## ScNbCo2Si2 (Pmn2_1)
r²SCAN results
density: 6.24 g/cm3
decomposition energy ΔEd (compound minus competing phases): 51 meV atom⁻¹
E_coh per atom: 5.56 eV atom⁻¹
density of states at the Fermi level: 0.49 per eV per atom

## Zr19TiSnSb12N3 (P1)
r²SCAN results
formation energy: -0.97 eV atom⁻¹

## La2FePd6 (Fm-3m)
r²SCAN results
maximum magnetic moment on an individual atom: 3.05 μB
magnetization: 0.00 T
absolute value of the spin polarization at EF: 0.00 %
energy advantage of parallel spin alignment over the best alternative arrangement: -17 meV per magnetic atom

## MnIn2Ga8HfF36 (C2)
r²SCAN results
formation energy: -2.97 eV atom⁻¹

## B3S3Cl3 (P63/m), (0001) surface
r²SCAN+rVV10 results
specific surface energy: 0.09 J m-2

## Sn8TeS7 (R3), (01-12) surface
r²SCAN+rVV10 results
specific surface energy: 0.32 J m-2

## Ag16BiAl7B8Se32 (P1)
r²SCANh results
calculated band gap including spin-orbit coupling: 1.42 eV
density: 5.57 g/cm3
decomposition energy ΔEd (compound minus competing phases): 56 meV atom⁻¹

## tin sesquiselenide (Sn2Se3) (P2_1/m)
r²SCAN+rVV10 results
formation energy: -0.42 eV atom⁻¹